compound, space group, functional, spin moment of Ni [μB], experiment
millerite (NiS), R3m, optB88-vdW, 0.00, "NiS (NiAs type, P63/mmc): ordered moment 1.66 μB (for Ni, 4.2 K, neutron diffraction)"